Simulation summary

Calculations on a (101)-oriented surface of Hf$_{3}$Ge$_{2}$ (P4/mbm) (6.5 Å film) with PBEsol yield a density of states within about 0.2 eV of the Fermi level of 0.896 states/eV per atom.
With PBEsol, we obtain for a (010)-oriented surface of Ba$_{2}$IrPdIn$_{4}$ (Amm2) (9.0 Å film) a density of states within about 0.2 eV of the Fermi level of 0.583 states/eV per atom.